Simulation summary

1. TaZnIn2 (P4/mmm, tetragonal): WC mean density of states in a window of roughly ±0.2 eV centred on E_F 0.658 states/eV per atom, Fermi velocity averaged over the Fermi surface 4.963 10⁵ m/s
2. Au2AgIn2Sn (R3m, rhombohedral), -3.6% biaxial strain in the (0001) plane, other dimensions held: r²SCAN (remark: doubtful) energy relative to the unstrained structure 34.55 meV atom⁻¹
3. CaLaPt2Ni6B2 (P6/mmm): vdW-DF mean density of states in a window of roughly ±0.4 eV centred on E_F 0.443 states/eV per atom
4. KS (Fm-3m): r²SCAN calculated density 1.803 g cm⁻³, average nearest-neighbour interatomic distance 3.200 Å, lattice parameter a 6.400 Å, minimum pair distance r_min around K sites 3.200 Å; vs experiment: KS (P-62m): density 1.95 g/cm³
5. Pt5Ni3 (Cmmm), no spin: PBEsol V/N 13.4 Å^3/atom
6. Ga4AlAs2Sb3 (Imm2, orthorhombic), +2% biaxial strain in the (100) plane, other dimensions held: r²SCAN energy relative to the unstrained structure 9.222 meV atom⁻¹, avg. in-plane stress (+ = tension) 2.756 GPa
7. Au8Ag3 (C2/m), -3% biaxial strain in the (001) plane: r²SCAN maximum distance from Ag to its first-shell neighbors 3.048 Å, strain along the (001) plane normal 4.992 %
8. TiZr3SSe7 (P3m1), +2.4% biaxial strain in the (0001) plane: HSE06+D3 V/N 25.6 Å^3/atom
9. Zr2Nb3CrN6 (P3m1, trigonal), no spin: WC (remark: doubtful: it includes the strain energy of another functional's geometry) total energy with respect to the ferromagnetically initialized calculation 214.8 meV per Cr atom
10. Pd5Au (P4/mmm, tetragonal): LDA mean density of states in a window of roughly ±0.2 eV centred on E_F 1.657 states/eV per atom
11. Ba2CoZnO2S2 (P3m1, trigonal), +3.6% biaxial strain in the (0001) plane, other dimensions held: MACE-MPA-0 (machine-learned potential) energy relative to the unstrained structure 20.33 meV atom⁻¹, avg. in-plane stress (+ = tension) 3.782 GPa
12. Pb3Sn3SSe5 (P3m1): r²SCAN V/N 28.1 Å^3/atom
13. Au5NiSb (P4/mmm): PBEsol lowest Γ-point phonon frequency excluding acoustic modes (imaginary reported as negative) 48.57 1/cm
14. Rb3TaSe4 (I-43m, cubic): PBEsol (remark: without LO-TO splitting) highest-frequency Γ mode without LO–TO splitting 267 1/cm
15. LuAu2 (P6/mmm, hexagonal), +3.6% uniaxial strain along [0001], other dimensions held: HSE06 calculated band gap 0.00 eV
16. OsRuFe2P4 (Pm, monoclinic): r²SCAN (remark: doubtful) mean density of states in a window of roughly ±0.2 eV centred on E_F 0.242 states/eV per atom, spin polarization near the Fermi level -16.04 %
17. CuCo5 (Cmmm, orthorhombic): r²SCAN (remark: doubtful: it includes the strain energy of another functional's geometry) formation enthalpy 0.05 eV/atom
18. IrPd7 (Fm-3m, cubic): SevenNet-l3i5 (machine-learned potential) formation enthalpy 0.08 eV/atom
19. Rb2O (Pnma, orthorhombic), on the lattice of K2O: PBEsol G_VRH 19.90 GPa, Hill-averaged Young's modulus 53.38 GPa, Hill-averaged Poisson ratio 0.341, v_L (polycrystal) 3.972 km/s, isotropic aggregate V_S 1.950 km/s
20. YRh2B2C (I4/mmm, tetragonal): PET-OMat-S (machine-learned potential) lowest Γ-point phonon frequency excluding acoustic modes (imaginary reported as negative) 87.02 1/cm
21. Ti3Pt3Ge2Si (Imm2, orthorhombic), +0.8% biaxial strain in the (001) plane: PBEsol V/N 17.1 Å^3/atom
22. Au4Hf2Se5S (Pm, monoclinic): HSE06 calculated band gap 0.63 eV
23. Pb4TaNbO9 (P3c1, trigonal): PBEsol harmonic mean of the directional hole effective masses 0.671 m0
24. In4SnSb2Se (Aem2, orthorhombic): PET-OMAD-S (machine-learned potential) formation enthalpy -0.11 eV/atom
25. Ni2F5 (C2/c, monoclinic): PBEsol mean density of states in a window of roughly ±0.4 eV centred on E_F 0.535 states/eV per atom, spin polarization near the Fermi level 13.16 %, maximum site-projected spin moment 1.230 Bohr magnetons
26. Cd2GeO4 (Pbam): MN12-SX calculated direct band gap 2.191 eV
27. BaBi2O4 (R-3m, rhombohedral): DD-r²SCANH calculated band gap 3.94 eV
28. CsZnCdBO3Cl2 (R3): HSE06 calculated direct band gap 5.369 eV
29. WAu3 (P6_3/mmc, hexagonal): r²SCAN mean density of states in a window of roughly ±0.2 eV centred on E_F 0.787 states/eV per atom
30. Li3YBi2 (P-3m1): PBEsol formation enthalpy -0.72 eV/atom
31. LaAlP2O6 (R-3m), at 15 GPa: GW (G0W0 from HSE06) calculated band gap 5.21 eV
32. CdHgSTe (P3m1, trigonal), +1.5% biaxial strain in the (11-20) plane: r²SCAN energy relative to the unstrained structure 2.648 meV atom⁻¹, avg. in-plane stress (+ = tension) 1.029 GPa